Compound; System; Functional; Remark; Greatest depth of the Kr (below the host's highest atom, negative above it) [Å]
Si0.5Ge0.5(100)-(2×1), with one Cl on each dimer atom; one impact of a neutral 50 eV Kr atom, incident along the normal, on a line that passes 0.53 Å from Cl 2.0 Å above the top and 1.22 Å from Ge at the top, slab at 0 K; r2SCAN molecular dynamics; "the slab is thin for this impact; one trajectory, not a mean"; -0.01